With r²SCAN, we obtain for Sr3Ca2Al5Sn [P-6m2, no. 187] an interband ε2 (3 eV) of 12 and an interband ε2 (5 eV) of 4.9.
Calculations on Ni2HfSn [P6_3/mmc, no. 194] with r²SCAN yield an interband ε2 (3 eV) of 16 and an interband ε2 (5 eV) of 12.
With r²SCAN, we obtain for Nb5SiB2 [I4/mcm, no. 140] an interband ε2 (0.5 eV) of 44, an interband ε2 (0.75 eV) of 46, an interband ε2 (1 eV) of 41, an interband ε2 (1.25 eV) of 33, an interband ε2 (1.5 eV) of 29 and an interband ε2 (2 eV) of 22.
Calculations on La2ScPd3Ge4 [P-4m2, no. 115] with r²SCAN yield an interband ε2 (0.5 eV) of 62, an interband ε2 (0.75 eV) of 31, an interband ε2 (1 eV) of 22, an interband ε2 (1.25 eV) of 19, an interband ε2 (1.5 eV) of 22 and an interband ε2 (2 eV) of 14.
Calculations on SrAg4F12 [Im-3m, no. 229] with r²SCAN yield an interband ε2 (3 eV) of 0.84 and an interband ε2 (5 eV) of 0.15.
With r²SCAN, we obtain for NiInGe [F-43m, no. 216] an interband ε2 (0.5 eV) of 28, an interband ε2 (0.75 eV) of 17, an interband ε2 (1 eV) of 15, an interband ε2 (1.25 eV) of 14, an interband ε2 (1.5 eV) of 13 and an interband ε2 (2 eV) of 19.
Calculations on CaAg2Zn2 [I4/mmm, no. 139] with r²SCAN yield an interband ε2 (3 eV) of 2.4 and an interband ε2 (5 eV) of 5.0.
With r²SCAN, we obtain for Ba3Pd3Sn [Cmcm, no. 63] an interband ε2 (0.5 eV) of 68, an interband ε2 (0.75 eV) of 36, an interband ε2 (1 eV) of 24, an interband ε2 (1.25 eV) of 19, an interband ε2 (1.5 eV) of 17 and an interband ε2 (2 eV) of 11.
Calculations on La2Pt4Ga3Bi [P-4m2, no. 115] with r²SCAN yield an interband ε2 (0.5 eV) of 69, an interband ε2 (0.75 eV) of 58, an interband ε2 (1 eV) of 37, an interband ε2 (1.25 eV) of 28, an interband ε2 (1.5 eV) of 23 and an interband ε2 (2 eV) of 13.
With r²SCAN, we obtain for Hf2CuGe2 [C2/m, no. 12] an interband ε2 (0.5 eV) of 38, an interband ε2 (0.75 eV) of 29, an interband ε2 (1 eV) of 26, an interband ε2 (1.25 eV) of 25, an interband ε2 (1.5 eV) of 24 and an interband ε2 (2 eV) of 19.
Calculations on CaLa2N [R3m, no. 160] with r2SCAN+rVV10 yield an interband ε2 (0.5 eV) of 50, an interband ε2 (0.75 eV) of 40, an interband ε2 (1 eV) of 35, an interband ε2 (1.25 eV) of 22, an interband ε2 (1.5 eV) of 16 and an interband ε2 (2 eV) of 7.6.
With r²SCAN, we obtain for LaNi4Sn12 [Im-3, no. 204] an interband ε2 (0.5 eV) of 111, an interband ε2 (0.75 eV) of 59, an interband ε2 (1 eV) of 50, an interband ε2 (1.25 eV) of 46, an interband ε2 (1.5 eV) of 38 and an interband ε2 (2 eV) of 32.